Computed values

crystal  symmetry  functional  ΔHf [eV/atom]
YScSe3  Fddd  r2SCAN+rVV10  -2.1
HfB2O5  P4/nbm, no. 125  DFT-r2SCAN  -3.0
Mg2Ni3Be  R-3m, no. 166  DFT-r2SCAN  -0.2
LaCuO3  Imma, no. 74  DFT-r2SCAN  -2.3